Within DFT-PBEsol, Cd4SSeTe2 (space group Cm) is found to have a lowest optical phonon at the zone centre (negative if imaginary) of 28.31 cm⁻¹.
ZrPtSi2 (space group Pmn21) was studied in PET-MAD-S 1.6 (machine-learned potential), where its lowest optical phonon at the zone centre (negative if imaginary) equals 101.9 cm⁻¹.
Within DFT-PBE, ZnSnO3 (zinc metastannate) (space group C2/m) is found to have a lowest optical phonon at the zone centre (negative if imaginary) of 71.73 cm⁻¹.
LiAg2 (space group P-3m1) was studied in PET-OMAD-S (machine-learned potential), where its lowest optical phonon at the zone centre (negative if imaginary) equals 59.04 cm⁻¹.
Ga5AsSb4 (space group Imm2) was studied in MACE-MPA-0 (machine-learned potential), where its lowest optical phonon at the zone centre (negative if imaginary) equals 45.95 cm⁻¹.
ordered Mg0.2Zn0.8S (space group R3m) was studied in DFT-PBE, where its lowest optical phonon at the zone centre (negative if imaginary) equals 44.93 cm⁻¹.
HfWCo (space group Fmmm) was studied in MACE-MPA-0 (machine-learned potential), where its lowest optical phonon at the zone centre (negative if imaginary) equals 43.69 cm⁻¹.
Within DFT-PBEsol, CoNi2 (space group P-3m1) is found to have a lowest optical phonon at the zone centre (negative if imaginary) of 125.3 cm⁻¹.
Within DFT-PBEsol, ordered LiCl0.75Br0.25 (space group R-3m) is found to have a lowest optical phonon at the zone centre (negative if imaginary) of 69.98 cm⁻¹.
Within PET-OMat-S (machine-learned potential), MnFe2 (space group P-3m1) is found to have a lowest optical phonon at the zone centre (negative if imaginary) of 181.2 cm⁻¹.
TiVSi2 (space group Cmmm) was studied in DFT-PBEsol, where its lowest optical phonon at the zone centre (negative if imaginary) equals 83.80 cm⁻¹.
In2AlNP2 (space group P3m1) was studied in PET-OMat-S (machine-learned potential), where its lowest optical phonon at the zone centre (negative if imaginary) equals 61.11 cm⁻¹.